First-principles data

| compound | space group | system | functional | remark | result |
|---|---|---|---|---|---|
| 1T-HfS2 | P-3m1, #164 | Si incorporated on the Hf sublattice | G₀W₀@r²SCAN + r²SCAN+rVV10 relaxation energies | a charge may not be stable; not converged with the cell's size; not checked against measurements | (0/1-) charge transition level above the VBM 1.73 eV |
| H-covered Si(110) surface, apart from the reacting sites | - | reaction SiHCl3(g) → SiCl3* + H* (dissociative adsorption) at two bonded surface atoms (bare Si and bare Si), A = 1.25 nm² per surface cell | transition-state theory on r²SCAN+rVV10 | this method missed its lab check on barriers | log10 of the reaction rate per free site in s⁻¹ from the gas at 1 Torr and 400 °C -0.8; log10 of the reaction rate per free site in s⁻¹ from the gas at 1 Torr and 600 °C -0.3; log10 of the reaction rate per free site in s⁻¹ from the gas at 1 Torr and 800 °C 0.0; log10 of the reaction rate per free site in s⁻¹ from the gas at 1 Torr and 1000 °C 0.3; log10 of the rate coefficient in s⁻¹ for crossing the barrier out of the adsorbed state at 400 °C 7.7; log10 of the rate coefficient in s⁻¹ for crossing the barrier out of the adsorbed state at 600 °C 8.6 |
| w-AlN | - | - | PBEsol (partly with r²SCAN force constants) + 3- and 4-phonon and isotope scattering | not checked against measurements | ⟨τph⁻¹⟩ (2 THz, 300 K) 3.7 ns⁻¹; ⟨τph⁻¹⟩ (3 THz, 300 K) 7.8 ns⁻¹; ⟨τph⁻¹⟩ (4 THz, 300 K) 15 ns⁻¹; ⟨τph⁻¹⟩ (6 THz, 300 K) 36 ns⁻¹; ⟨τph⁻¹⟩ (8 THz, 300 K) 70 ns⁻¹; ⟨τph⁻¹⟩ (12 THz, 300 K) 180 ns⁻¹ |
| gaseous SiMe2Cl | - | name: chlorodimethylsilicon | ωB97X-D3(BJ) | - | vibrational zero-point energy 2.053 eV |
| *CH2C(O)CHC(O)CHO → *CH2C(O)CHC(O)CO + *H over Cu(111) | - | - | rev-vdW-DF2 | - | C–H distance in the transition state, breaking bond 1.74 Å; magnitude of the TS imaginary frequency with the slab atoms held fixed 610 cm^-1; net Bader charge on the adsorbate in the activated complex -1.23 e; ZPVE correction to the forward barrier height -0.17 eV |
| a free-standing (100) film of 6 cation layers cut from non-polar orthorhombic (Pbcn) Hf0.5Zr0.5O2 | - | indexed on a 4.9 × 5.7 × 5.2 Å cell, Hf and Zr in alternate planes, in-plane lattice relaxed, with areas as cut, bare | r²SCAN+rVV10 | not checked against measurements; the k-mesh can miss a band edge | ionisation potential averaged over the two faces 7.77 eV; EA (average of both surfaces) 3.10 eV; computed band gap (counting any surface states) 4.67 eV |
| solid Al(C14H22N5)(Me)2 (C14H22N5 has SMILES Cc1cc(C)n(CC[N-]CCn2nc(C)cc2C)n1) | - | molecular crystal, space group P21/c, 4 formula units per primitive cell | r²SCAN-D4//rev-vdW-DF2 | the same calculation in rev-vdW-DF2 missed its lab check on differences between like compounds | sublimation energy at 0 K without ZPE 134.9 kJ mol⁻¹; heat of sublimation at 298 K (approximated as static energy − 2RT) 130.0 kJ mol⁻¹; dispersion component (D4) of the static energy of sublimation 76.0 kJ mol⁻¹ |
| excess La atom dissolved in fluorosilicate glass (SiOF) at 7% F | - | EF = Eg/2 above the VBM | PBEsol on r²SCAN geometries | not checked against measurements; the glass is a bond-switching model | thermodynamically stable charge state 1 e |
| bulk ZrF4 crystal | C2/c | etch reaction ZrF4(s) + Hdmae(g) → ZrF3(dmae)(g) + HF(g) (dmae = 2-dimethylaminoethoxide) | rev-vdW-DF2//r²SCAN+rVV10 | only r2SCAN+rVV10 has a lab check's verdict | energy change of the overall reaction per etched atom 1.69 eV |
| amorphous InGaZnO4 | - | Zn atom (neighbours O at 1.91, 1.91 and 2.06 Å; nearest metal Ga at 3.05 Å; 2.19 Å from the defect) at an O vacancy (charge +2; the missing O was bonded to 1 In and 3 Zn; nearest metals Zn at 2.2 Å, In at 2.2 Å, Zn at 2.4 Å, Zn at 2.5 Å and Zn at 3.3 Å) | LAK on r²SCAN geometries | such values missed their lab check; a learned potential made the glass | C_Q(⁶⁷Zn) 39.6 MHz; asymmetry ηQ of the quadrupole coupling tensor 0.77 |
| gas-phase dissociation SnMe2Br⁻ → SnMe2 + Br⁻ | - | - | ωB97M-V//ωB97X-D3(BJ) | not checked against measurements | dissociation energy at 0 K 1.53 eV |
| zincblende Ge0.5Si0.5 | - | Sn incorporated on the Ge sublattice, ordered cell, neutral defect density 1e20 cm⁻³ | PBEsol (partly with r²SCAN force constants) + T-matrix and Boltzmann transport | the same calculation in r2SCAN missed its lab check; the real, disordered material conducts heat much less well | kL (T = 200 K) 94.0 W/mK; kL (T = 400 K) 50.0 W/mK; kL (T = 600 K) 34.7 W/mK |
| monoclinic (P21/c) ZrO2 with Gd on 12.5% and Ti on 6.25% of cation sites and compensating vacancies on 3.12% of O sites | - | zero stress, one Zr26Gd4Ti2O62 special quasirandom structure (SQS) | GGA-PBEsol | not checked against measurements | shortest pseudocubic lattice parameter 5.175 Å; pseudocubic lattice parameter bpc, with apc ≤ bpc ≤ cpc 5.238 Å; long-axis lattice parameter of the pseudocubic cell 5.292 Å |
| ferroelectric orthorhombic phase of HfO2 with 6.25% Si on cation sites, the dopants filling neighbouring cation layers perpendicular to [010] one after another | - | stress-free Hf30Si2O64 cell, monodomain, 1 = long axis, 3 = polarization direction with fluorite as the nonpolar reference | GGA-PBEsol | not checked against measurements; linear only in small strains | d33,f (clamped film, along c) -4.78 pm/V |
| solid C20H34Ge2N4 (SMILES CC[N]1[Ge][N](CC)c2cc3c(cc21)[N](CC(C)(C)C)[Ge][N]3CC(C)(C)C) | - | molecular solid, P21/c, 4 f.u. per primitive cell | rev-vdW-DF2 | - | average Ge–N bond length 1.893 Å; shortest non-bonded Ge...C distance between molecules 3.36 Å; shortest non-bonded Ge...H distance between molecules 2.97 Å; shortest intermolecular germanium–germanium contact distance 4.23 Å |
| clean TiN(100) | - | Cl atom (bonded to Zr, and to Ti of the surface; one of 4 alike) of intact adsorbed ZrCl4, adsorbate coverage of 0.86 per nm² | r²SCAN ΔSCF on r²SCAN+rVV10 geometries | not checked against measurements | BE(Cl 2p3/2) + Φ(adsorbate-free surface) − BE(Cl 2p3/2, Cl bonded to Zr in ZrCl4 gas) -3.82 eV; Cl 2p3/2 CLS in the initial-state approximation, relative to Cl bonded to Zr in gas-phase ZrCl4, after addition of the adsorbate-free slab's work function -1.67 eV; final-state term of ΔBE(Cl 2p3/2) vs. Cl bonded to Zr in gas-phase ZrCl4, after adding the work function Φ of the adsorbate-free surface -2.15 eV |